First-principles data

compound  space group  case  functional  remark  result
Zr2YN3  P-3m1, no. 164  -  PET-MAD-S 1.6 (machine-learned potential)  -  volume 12.8 A^3/atom
Pb2SnS2Te  P-3m1  (10-10) surface, 7.4 Å film  HSE06  -  electron affinity χ 3.67 eV
CrNaSe2  R3m, no. 160  (11-20) surface, t_film = 7.4 Å  HSE06  -  maximum atom-resolved spin moment 3.249 μ_B
HfBaAs2O8  P-3, no. 147  germanium dopant on an arsenic site, on 1 of 6 sublattice sites  WC  -  theoretical widest band gap in the vicinity of the Fermi level 4.066 eV; theoretical energy of the lowest unoccupied state relative to the highest occupied state 0.000 eV
ScYCSe  P63mc, no. 186  -  PET-OMat-S (machine-learned potential)  -  volume 18.4 A^3/atom
Nb3VN4  P3m1  -  r²SCAN  -  lattice parameter a 3.139 Å; c 11.69 Å; theoretical density 6.421 g/cm3; mean nearest-neighbour (NN) spacing 1.938 Å; shortest interatomic distance 1.849 Å
In7GaP5As3  P3m1  neutral P vacancy (site 3 of 5), 48-atom cell  HSE06  doubtful  net spin magnetization integrated over the cell 1 μ_B
V2AlC MAX phase  P63/mmc  Cl substituting for C, 1 in 8  TM  -  electronic density of states near the Fermi level (within about 0.4 eV) 0.594 states/eV per atom
ordered GaSe0.75S0.25  C2/m, no. 12  2D slab, 2 layers thick  r2SCAN-L  -  ionization energy 5.70 eV
Pd2ZrLaSb2  P-3m1, no. 164  (10-10) surface, t_film = 7.9 Å  HSE06  -  work function 4.27 eV
CuMgSrF8  Cm, no. 8  -  mTASK  -  net magnetization 0.09 μ_B/atom
Nb3W5  Im-3m  neutral C interstitial, 32-atom cell, W-rich  r2SCAN+D3(BJ)  -  ΔE_f 0.56 eV
NiCu2Al2  R3m  Sn substituting for Al (next to 6 Al and 6 Cu), 1 in 14  HSE06  -  electronic density of states near the Fermi level (within about 0.4 eV) 0.311 states/eV per atom
Co3Ti2Sc  P4/mmm, no. 123  (101) surface, t_film = 11.3 Å  GGA-PBEsol  -  work function 3.70 eV
IrNb8  I4/mmm, no. 139  (110) surface, t_film = 13.7 Å  r²SCAN  -  E_surf 2.53 J m-2
Al3RhCa2  P63/mmc, no. 194  neutral aluminum-on-rhodium antisite, 36-atom host supercell, chemical potentials taken from the elemental phases  MACE-MPA-0 (machine-learned potential)  -  ΔE_f 1.28 eV
GaTi8C4  I4/m, no. 87  neutral carbon self-interstitial, 26-atom simulation cell  GGA-PBEsol  -  electronic density of states near the Fermi level (within about 0.4 eV) 0.546 states/eV per atom
In6MgCa2  -  (10-10)-oriented film, about 11 Å thick, orientation given in the ordered crystal's axes, with aluminum in place of the outermost indium  OFR2  -  work function 3.43 eV
Ga3Fe  P42/mnm, no. 136  cobalt dopant on an iron site, on 1 of 8 sublattice sites  SevenNet-0 (machine-learned potential)  -  ΔE_sub -0.08 eV
YAsS4  P-1, no. 2  2D slab, number of layers: 1  HLE17  -  ionization energy 8.28 eV
Pd3Se4  R-3m, no. 166  sulfur dopant on a selenium site (site 1 of 2), on 1 of 16 sublattice sites  r2SCAN+D3(BJ)  -  lattice parameter a 3.735 Å; c 33.48 Å; average nearest-neighbor distance at the 3-coordinate dopant site 2.421 Å; ΔV_atom/V_atom -0.666 %
Ni5GeAs2  Immm, no. 71  (001) surface, t_film = 5.6 Å  r²SCAN  -  work function 5.14 eV
PtCo2Mo  I-4m2, no. 119  -  EAM (force field)  -  lowest optical-branch frequency at the BZ center (negative for an imaginary mode) 142.7 1/cm
InNi2Te  Pbcm, no. 57  (100) surface, t_film = 7.9 Å  HSE12  doubtful  electronic density of states near the Fermi level (within about 0.2 eV) 0.381 states/eV per atom